Calculated properties

Crystal	Symmetry	Case	Theory	Density of states within about 0.4 eV of the Fermi energy [states/eV per atom]
Co3PtSi8	C2/m	on the lattice of Co3NiSi8	r²SCAN	0.232
HfWO4	Pc, monoclinic	under uniaxial strain of +3% in the [001] direction, other dimensions fixed	r²SCAN	0.346